the elementary step CH₃CH₂CH₃* → CH₃CH₂CH₂* + H* on the Si-terminated (011) surface of PtSi (axes b < a < c) was studied in harmonic transition-state theory on r²SCAN+rVV10//rev-vdW-DF2 (remark: the same calculation in rev-vdW-DF2 missed its lab check on barriers), where its log10 of the forward rate constant in s⁻¹ (200 °C) equals 1.2, its log10 of the forward rate constant in s⁻¹ (300 °C) equals 3.0, its log10 of the forward rate constant in s⁻¹ (400 °C) equals 4.2, its log10 of the backward rate constant in s⁻¹ (300 °C, per site at unit coverages) equals -8.2 and its log10 of the reaction probability per collision from the gas (300 °C) equals -9.2.